First-principles data

Compound; Symmetry; Functional; Remark; Result
NiP2O6; C2/c, No. 15; r²SCAN+U; -; C46 -14.3 GPa
Ga3NiMg3; C2/m, No. 12; r²SCAN; -; "Ni 3d contribution to N(E_F) in states per eV per Ni atom 0.38; Ga 4s contribution to N(E_F) in states per eV per Ga atom 0.053; Ga 4p contribution to N(E_F) in states per eV per Ga atom 0.48"
Zn2Pd3O8; C2/m; r²SCAN; -; "B/G ratio 4.88; speed of sound (longitudinal) 5.35 km/s; shear sound velocity 2.15 km/s; mean acoustic wave velocity 2.43 km/s; Θ_D 323 K; minimum lattice thermal conductivity κ_min 1.1 W/(m·K)"
Ag2K3CsP2; Pm, No. 6; r²SCAN+rVV10 shifted to the HSE06 gap; -; "long-wavelength refractive index 2.53; ion-clamped dielectric constant 6.41; refractive index n (λ = 589 nm) 3.18; optical birefringence (λ → ∞) 0.414; optical birefringence at 589 nm 1.063; direct absorption onset at α = 1 μm⁻¹ 2.00 eV"
CoPbCsCl5; C2/c, No. 15; r²SCAN+U+rVV10 shifted to the HSE06 gap; -; "direct absorption onset at α = 1 μm⁻¹ 4.09 eV; calculated optical absorption onset relative to E_g 0.10 eV; direct absorption onset at α = 10 μm⁻¹ 5.37 eV; optical absorption coefficient for vertical transitions at a wavelength of 589 nm 0.00 per μm; maximum theoretical PV efficiency for a 0.5-micrometer-thick absorber (direct absorption only) 0.0 %"
primitive-mixed CuAu SnZnCu2S4; -; r²SCAN shifted to the HSE06 gap; -; "calculated optical absorption onset relative to E_g 0.08 eV; direct absorption onset at α = 10 μm⁻¹ 2.04 eV; optical absorption coefficient for vertical transitions at a wavelength of 589 nm 11 per μm; maximum theoretical PV efficiency for a 0.5-micrometer-thick absorber (direct absorption only) 28.4 %"
In3LiAs2Se2; P-4m2, No. 115; r²SCAN+rVV10; -; mean atomic volume 26.9 Å³ per atom
SnGa3Cu4Sr2; P-4m2, No. 115; r²SCAN; -; "Drude plasma frequency 4.92 eV; r.m.s. Fermi speed 6.56 ×10⁵ m/s; product of resistivity and mean free path 14.3 ×10⁻¹⁶ Ω m²; lowest free-carrier plasma energy 2.22 eV; maximum Drude plasma frequency 5.81 eV; product of resistivity and electron mean free path along the most favourable axis 10.3 ×10⁻¹⁶ Ω m²"
ScSe2S; Cmcm, No. 63; r²SCAN+rVV10; -; "450 nm reflectance 46 %; 550 nm reflectance 49 %; 633 nm reflectance 70 %; 650 nm reflectance 70 %"
Ag2MgSiS4; I-42m; HSE; -; calculated VBM–CBM gap 2.64 eV
Na3Mn2PuO6; C2/m; r²SCAN+U; -; calculated VBM–CBM gap 0.97 eV
ZnNiY; P-62m, No. 189; r²SCAN; -; "450 nm reflectance 56 %; 550 nm reflectance 53 %; 633 nm reflectance 57 %; 650 nm reflectance 58 %"
V2FeCuO7; C2, No. 5; r²SCAN+U; -; "electron effective mass along a direction 24° from [101] 4.9 m_e; m_e*[010] 12 m_e; electron effective mass along a direction 5° from [10−1] 15 m_e"
YCu5Al7; Imm2; r²SCAN; -; "ε″ (interband, 3 eV) 22; ε″ (interband, 5 eV) 7.0"
In5Zn2Sc4; P2/m, No. 10; r²SCAN; -; "modulus of rigidity (G) 36.0 GPa; Young's modulus 92.5 GPa; Poisson coefficient 0.28; crystallographic density D_x 6.26 g/cm3; bulk modulus 70.0 GPa; universal anisotropy index A^U 2.2"
cubic Laves phase Ru2Sm; -; r²SCAN; -; "ε″ (interband, 0.5 eV) 89; ε″ (interband, 0.75 eV) 69; ε″ (interband, 1 eV) 60; ε″ (interband, 1.25 eV) 55; ε″ (interband, 1.5 eV) 64; ε″ (interband, 2 eV) 37"
Mn2BaAsP; I4mm, No. 107; r²SCAN; -; "electron effective mass in the ab plane 0.27 m_e; electron effective mass along the c axis 1.0 m_e"
SrP2S6; C2/c, No. 15; r²SCAN+rVV10 shifted to the HSE06 gap; -; "direct absorption onset at α = 1 μm⁻¹ 3.24 eV; calculated optical absorption onset relative to E_g 0.22 eV; direct absorption onset at α = 10 μm⁻¹ 3.77 eV; optical absorption coefficient for vertical transitions at a wavelength of 589 nm 0.00 per μm; maximum theoretical PV efficiency for a 0.5-micrometer-thick absorber (direct absorption only) 2.6 %"
Li3SbSe3; R3c; r²SCAN shifted to the HSE06 gap; -; "direct absorption onset at α = 1 μm⁻¹ 3.19 eV; calculated optical absorption onset relative to E_g 0.37 eV; direct absorption onset at α = 10 μm⁻¹ 3.33 eV; optical absorption coefficient for vertical transitions at a wavelength of 589 nm 0.00 per μm; maximum theoretical PV efficiency for a 0.5-micrometer-thick absorber (direct absorption only) 2.7 %"
AlInZnF6; Imma, No. 74; r²SCAN; -; "unsigned quadrupole coupling constant (QCC) of In 110 MHz; highest pure quadrupole resonance frequency of indium 18.3 MHz; principal component of the electric field gradient at the aluminum site 1.20 ×10²¹ V/m²; electric field gradient asymmetry η at the aluminum nucleus 0.08; unsigned quadrupole coupling constant (QCC) of Al 4.27 MHz; highest pure quadrupole resonance frequency of aluminum 1.28 MHz"
TaLa6O12; R-3, No. 148; r²SCAN; -; "number of electrons in occupied 5d states per La atom 1.1; mean energy of the filled lanthanum 5d states measured from the Fermi level -1.94 eV; number of electrons in occupied 4f states per La atom 0.2; mean energy of the filled lanthanum 4f states measured from the Fermi level -0.99 eV; number of electrons in occupied 5d states per Ta atom 2.3; mean energy of the filled tantalum 5d states measured from the Fermi level -3.03 eV"
MnSb2H4F16; P-1, No. 2; r²SCAN+U+rVV10; -; "hull distance 0.0 meV/atom; crystallographic density D_x 3.72 g/cm3; energy of formation including the spin-orbit interaction -2.266 eV/atom"
Dy4Na5Si4O16F; I-4, No. 82; HSE; 4f levels left out; calculated VBM–CBM gap 6.66 eV
ZnMgCs2As2; Ibam, No. 72; r²SCAN+rVV10 shifted to the HSE06 gap; -; "long-wavelength refractive index 2.74; ion-clamped dielectric constant 7.51; refractive index n (λ = 589 nm) 3.22; optical birefringence (λ → ∞) 0.160; optical birefringence at 589 nm 0.381; direct absorption onset at α = 1 μm⁻¹ 2.00 eV"
CuSr2O2Br; R-3m, No. 166; r²SCAN; -; "principal component of the electric field gradient at the strontium site 10.3 ×10²¹ V/m²; electric field gradient asymmetry η at the strontium nucleus 0.00; unsigned quadrupole coupling constant (QCC) of Sr 75.7 MHz; highest pure quadrupole resonance frequency of strontium 12.6 MHz; principal component of the electric field gradient at the copper site -10.1 ×10²¹ V/m²; electric field gradient asymmetry η at the copper nucleus 0.00"
Y4Pd3Zn; Pmm2; r²SCAN; -; "Y 4d contribution to N(E_F) in states per eV per Y atom 0.80; Pd 4d contribution to N(E_F) in states per eV per Pd atom 0.087; Zn 3d contribution to N(E_F) in states per eV per Zn atom 0.010"
Sn2Rh8Ti; Immm, No. 71; r²SCAN; -; "average net Bader charge per Ti atom 1.56 e; average net Bader charge per Rh atom -0.38 e; average net Bader charge per Sn atom 0.73 e"
Ni5AlSi2; Pbam; r²SCAN; -; "volume-normalised absorption cross-section of a small spherical particle in water over 400–700 nm 22 μm²/μm³; volume-normalised absorption cross-section of a small spherical particle in water over 700–1350 nm 5.7 μm²/μm³"
AmTl2P4O12; I-4, No. 82; r²SCAN; -; "electron effective mass in the ab plane 3.0 m_e; electron effective mass along the c axis 0.80 m_e"
C18H24Cl2N4O2; P-1, No. 2; r²SCAN+rVV10; -; "principal component of the electric field gradient at the oxygen site -13.7 ×10²¹ V/m²; electric field gradient asymmetry η at the oxygen nucleus 0.81; unsigned quadrupole coupling constant (QCC) of O 8.49 MHz; highest pure quadrupole resonance frequency of oxygen 2.32 MHz; principal component of the electric field gradient at the chlorine site 0.87 ×10²¹ V/m²; electric field gradient asymmetry η at the chlorine nucleus 0.51"
NbWMo2; Immm; r²SCAN; -; "free-carrier plasma energy without interband screening 7.33 eV; lowest of the three principal unscreened plasma energies 6.81 eV; first (lowest) plasmon energy 10.98 eV; −Re(ε)/Im(ε) at a wavelength of 633 nm 0.07; percentage of solar radiation absorbed by an opaque slab 34 %; VLT (10 nm film) 15 %"
SrAs2; P21/m, No. 11; r²SCAN+rVV10; -; "percentage of solar radiation absorbed by an opaque slab 63 %; VLT (10 nm film) 39 %; spectral width of the indefinite-permittivity range 0.00 eV; average interband ε₂ between 800 and 2500 nm 7.1"